In₃VMg₂S₈ (#166), neutral Mgᵢ center, 28-atom cell | HSE06 | density of states within about 0.4 eV of the Fermi level 0.027 states/eV per atom | spin polarisation near the Fermi level 95.57 % | net spin moment of the cell 6 μB | largest spin moment on one atom 2.526 μB